{"formula": "Ru2Ge", "sg": "Pnma", "case": "(210) surface", "xc": "DFT-r2SCAN", "E_vac − E_F [eV]": 4.79}
{"formula": "Ba7YW8O32", "sg": "C2", "xc": "B3LYP", "calculated E_gap [eV]": 1.68}
{"formula": "RbNaSmNbO5", "sg": "P4/nmm", "xc": "DFT-HSE06", "remark": "4f levels left out", "calculated minimum direct band gap [eV]": 5.01}
{"formula": "Sb2Se3", "sg": "R-3m", "xc": "HSE06+D3", "net spin moment [μ_B/atom]": 0.00}
{"formula": "Sc3Ni2Al4", "sg": "P-6", "case": "(20-21) surface, without spin polarization", "xc": "DFT-r2SCAN", "surface formation energy [J/m²]": 1.77}
{"formula": "V5O9", "sg": "P1", "xc": "r2SCAN+U", "calculated minimum direct band gap [eV]": 0.50, "lab value": "V5O9 (P-1): band gap = 0.2 eV"}
{"formula": "Fe3Co5", "sg": "Cmmm", "xc": "DFT-r2SCAN", "formation enthalpy [eV atom⁻¹]": -0.15}
{"formula": "ordered Zr0.5Ti0.5N", "sg": "R-3m", "case": "(10-14) surface", "xc": "DFT-r2SCAN", "remark": "on (10−14), with the saddle 0.53 eV below the gas", "r2SCAN E_act for surface dissociation of H2O (gas-phase initial state) [eV]": 0.00}
{"formula": "YHf4N6", "sg": "Cmcm", "case": "(1 3 0) surface", "xc": "PET-MAD, on structures that it relaxed and DFT didn't", "remark": "on (130), O next to Y, H to N", "MLIP energy of adjacent coadsorbed H2O fragments (MLIP-relaxed structures) [eV]": -1.62}
{"formula": "RbAg3Te2", "sg": "C2/m", "xc": "DFT-HSE06", "calculated minimum direct band gap [eV]": 1.01, "calculated E_g (with SOC) [eV]": 0.86}
{"formula": "Ti3RuO8", "sg": "Immm", "case": "neutral O monovacancy", "xc": "DFT-r2SCAN", "change in net spin moment caused by a single vacancy [μ_B]": 0.12}
{"formula": "ScCoSn", "sg": "Pnma", "case": "(1 0 1) surface", "xc": "DFT-r2SCAN", "remark": "on (101), N next to Co and Sc, H to Co", "r2SCAN E_act for NH3_ads dissociation [eV]": 0.68, "E_TS for NH3 dissociation in r2SCAN [eV]": -0.482}